| compound | space group | theory | cell volume per atom [Å³/atom] |
|---|---|---|---|
| hexagonal iron ruthenium palladium phosphide (Fe2RuPdP4) | #194 | r2SCAN+rVV10 | 13.2 |
| hexagonal indium niobium oxide (In2NbO5) | #194 | r²SCAN | 14.7 |